Computed values

Calculations on C15b ZrNi5 with r²SCAN yield a Zr spin moment of 0.12 μB and a Ni spin moment of 0.71 μB.
Calculations on ZrAu2 (I4/mmm) with rVV10 yield a Zr spin moment of 0.11 μB.